Simulation summary

## Cu4La3O2P4 [I4/mmm, No. 139]
DFT (r2SCAN) results
mean Bader basin volume V_Bader of La: 19.5 Å³
mean Bader basin volume V_Bader of Cu: 12.9 Å³
mean Bader basin volume V_Bader of P: 20.8 Å³
mean Bader basin volume V_Bader of O: 13.2 Å³

## Ag3MgY2 [P-3m1, No. 164]
DFT (r2SCAN) results
bulk modulus B: 70 GPa

## Ga5NiPdSr [Imm2, No. 44]
DFT (r2SCAN) results
nearest-neighbour Ni–Ga distance: 2.26 Å
nearest-neighbour Pd–Ga distance: 2.40 Å
nearest-neighbour Sr–Ga distance: 3.31 Å

## FeNi12Sn3 [P4/mmm]
DFT (r2SCAN) results
volume dependence of the magnetic moment, ∂ln m/∂ln V: 0.61
bulk modulus under hydrostatic loading: 190 GPa